Compound; Symmetry; System; Functional; Voronoi spin population of the atom [electrons]
4H-SiC; P63mc; N on C's site next to Ti on Si's site, 4H polytype, charge 0, spin 1/2, on the hexagonal site of C and the quasi-cubic site of Si, about Cs symmetry, nucleus: Si with 4 C at 1.85 to 1.91 Å, 3.22 Å from the atom with the most spin; DD-PBE0 on HSE06 geometries; 0.013
monoclinic hafnium dioxide; P2₁/c, No. 14; tungsten-carbon pair (W(Hf)–C(O)), charge -1, spin 1/2, on the O site with 4 Hf at a mean 2.20 Å, about C1 symmetry, nucleus: Hf with 7 O at 2.04 to 2.27 Å, 3.43 Å from the atom with the most spin; PBEsol on HSE06 geometries; 0.006